DFT results

crystal & space group & system & theory & remark & result \\
\hline
amorphous indium gallium oxide with an atomic In:Ga ratio of 2:1 & - & O atom (bonded to 1 In and 2 Ga; 2.72 Å from the defect) at interstitial H (charge -1; as H on metal; nearest metals Ga at 1.5 Å, In at 2.5 Å, Ga at 2.6 Å, Ga at 3.1 Å and In at 3.4 Å) & LAK on r2SCAN geometries & such values missed their lab check; a learned potential made the glass; usually not the lowest form at this charge; includes a lasting rearrangement of the glass; the sign means little, as η is near 1 & ¹⁷O quadrupolar coupling constant C_Q -3.98 MHz \\
Rh(111) (clean surface) & - & ordered monolayer of the alcohol C10H5F17O (R-OH → RO* + ½ H2, R = 1H,1H,2H,2H-perfluorodecyl), Γ = 2.68 molecules nm⁻², 1/cell & optB88-vdW on rev-vdW-DF2 geometries & not checked against measurements; noisy by about 0.05 eV & WF of the uncoated surface 5.46 eV \\
interstitial H in amorphous In-Al-Zn oxide (In:Al:Zn = 3:1:2) & - & Fermi level at the conduction band minimum, against ½H2 & HSE06 hybrid DFT & a learned potential made the glass; not checked against measurements & σ$_{Ef}$ at the most stable site, over samples, q = +1 0.13 eV; sample-to-sample standard deviation of the defect formation energy at the lowest-energy site (q = -1, only hydride configurations counted at q = -1) 0.09 eV \\
Si(100)-(2×1):F with F–Si–Si–F dimers & - & C atom (bonded to H and 2 C; one of 3 alike) of intact adsorbed pyridine, at a coverage of 0.85/nm² & HSE06 ΔSCF on r2SCAN+rVV10 geometries & not checked against measurements; at best metastable, as a reacted form is lower; less sure, as electrons probably drifted into a level that the hole pulls down & C 1s core-electron binding-energy shift relative to C bonded to H and 2 C in pyridine vapor, mean over 3 such atoms 0.99 eV \\
the gas-phase ligand exchange HfH3(CH3O) + SiH4 → HfH4 + SiH3OCH3 & - & - & ωB97M-V//ωB97X-D3(BJ) & - & Eckart tunnelling factor κ at 100 °C for the highest TS 1; Eckart tunnelling factor κ at 200 °C for the highest TS 1; Eckart tunnelling factor κ at 300 °C for the highest TS 1; Eckart tunnelling factor κ at 400 °C for the highest TS 1 \\
Cu$_{2}$Al$_{3}$ & #164 & $\mathrm{O_{i}}$, after kicking one copper atom out of its site & RPBE + defect scattering theory & not checked against measurements; less reliable, as a host atom has left its site; another form has nearly the same energy & orientationally averaged specific residual resistivity (dilute limit) 21.5 μΩ cm per at.% \\
Co(CO)$_{4}$/Si-terminated CoSi$_{2}$(111) with an Cl precoverage of 8.1 nm⁻² & - & supercell area of 1.12 nm² & r2SCAN+rVV10//rev-vdW-DF2 & the same calculation in rev-vdW-DF2 missed its lab check on clean surfaces; the surface itself rearranges; it binds differently on the clean surface & coverage-induced change in adsorption energy from the clean surface (positive if weaker) 1.68 eV \\
the reaction ScI2* + H* → ScI* + HI* on Sc/Si-terminated ScSi(010) (axes c < a < b) & - & - & harmonic transition-state theory on optB88-vdW//rev-vdW-DF2 & the same calculation in rev-vdW-DF2 missed its lab check on barriers; close to its periodic image, so may depend on the cell's size; a lower minimum lies just before the saddle; no saddle, and the path may rise further & log₁₀(k$_{1}$/s⁻¹), forward step, per site with θ = 1 for each adsorbed reactant, T = 200 °C -19.7; log₁₀(k$_{1}$/s⁻¹), forward step, per site with θ = 1 for each adsorbed reactant, T = 300 °C -13.7; log₁₀(k$_{1}$/s⁻¹), forward step, per site with θ = 1 for each adsorbed reactant, T = 400 °C -9.6 \\